Compound; Symmetry; Case; Functional; Remark; Result
Si4Ge3C; P-43m; Al substituting for Si, 1 in 16; AM05; doubtful; density of states within about 0.4 eV of the Fermi level 0.166 states/eV per atom
TiNbGe2Si2; C2; W substituting for Nb, 25% W; r2SCAN; -; density of states within about 0.4 eV of the Fermi level 0.319 states/eV per atom
TaC; Immm; -; rev-vdW-DF2; -; density of states within about 0.4 eV of the Fermi level 0.310 states/eV per atom
Ga2AsSb; R3m, No. 160; -; r2SCAN+D3(BJ)-ATM; -; density of states within about 0.4 eV of the Fermi level 0.025 states/eV per atom
In2AlPSb2; P3m1, No. 156; -; PBEsol; -; density of states within about 0.4 eV of the Fermi level 0.086 states/eV per atom
Sn2Mo2S7Se; P3m1, No. 156; Mo-site Re (site 1 of 2), 16.7% Re doping; PBE+D3(BJ); -; density of states within about 0.4 eV of the Fermi level 0.263 states/eV per atom
SnSi3Ge4; P3m1; Bi substituting for Sn, 1 in 4; LDA; -; density of states within about 0.4 eV of the Fermi level 0.131 states/eV per atom
tetragonal WSi2; I4/mmm; neutral C interstitial, 27-atom cell; r2SCAN; -; density of states within about 0.4 eV of the Fermi level 0.134 states/eV per atom
YAl2; Fd-3m; Si substituting for Al, 1 in 16; r2SCAN; -; density of states within about 0.4 eV of the Fermi level 0.424 states/eV per atom
Li2CdSiGe2; R3m, No. 160; -; PBE; -; density of states within about 0.4 eV of the Fermi level 0.227 states/eV per atom
Hf4Se3Te5; P3m1, No. 156; Te-site I (site 1 of 5), 1 in every 15 substituted; vdW-DF-cx; -; density of states within about 0.4 eV of the Fermi level 0.271 states/eV per atom
Ti4GaAl3; Pmmm; -; PBEsol; -; density of states within about 0.4 eV of the Fermi level 0.864 states/eV per atom
Nb6C2N; P312, No. 149; -; PBE; -; "density of states within about 0.4 eV of the Fermi level 0.424 states/eV per atom; energy of mixing from Nb2N and Nb2C in the P-31m structure -12.03 meV/atom"
MoSiC2; P3m1; Nb substituting for Mo, 25% Nb; WC; -; density of states within about 0.4 eV of the Fermi level 0.305 states/eV per atom
NbSiC2; P63mc; neutral Si vacancy, 32-atom cell; PBE; -; density of states within about 0.4 eV of the Fermi level 0.376 states/eV per atom
LiAg7; Fm-3m, No. 225; Ag-site In (next to 12 Ag), 3.57% In doping; vdW-DF-cx; -; density of states within about 0.4 eV of the Fermi level 0.273 states/eV per atom
LuFeGaO4; Cm, No. 8; -; PBE; doubtful; "density of states within about 0.4 eV of the Fermi level 0.428 states/eV per atom; spin polarisation near the Fermi level -96.05 %"
BiCu; P6_3/mmc, No. 194; neutral Cu-on-Bi antisite, periodic cell with 32 atoms; r2SCAN; -; density of states within about 0.4 eV of the Fermi level 0.377 states/eV per atom
FeNi6In; P4/mmm, No. 123; -; vdW-DF2; -; "density of states within about 0.4 eV of the Fermi level 0.774 states/eV per atom; spin polarisation near the Fermi level -38.02 %; largest spin moment on one atom 2.744 μB"
Hf5CN4; I4/m; -; LAK; -; density of states within about 0.4 eV of the Fermi level 0.260 states/eV per atom
InGaBAs3; P3m1; neutral Ga-on-In antisite, 24-atom cell; PBE; -; density of states within about 0.4 eV of the Fermi level 0.063 states/eV per atom
Pd2Si; P-62m; -; PBEsol; -; density of states within about 0.4 eV of the Fermi level 0.216 states/eV per atom
Hf3SSe2Te3; -; free-standing 2D crystal; PBEsol; doubtful; density of states within about 0.4 eV of the Fermi level 0.186 states/eV per atom
AuCo2Sn; P-6m2, No. 187; -; LDA; -; "density of states within about 0.4 eV of the Fermi level 1.161 states/eV per atom; spin polarisation near the Fermi level -59.64 %; largest spin moment on one atom 1.209 μB"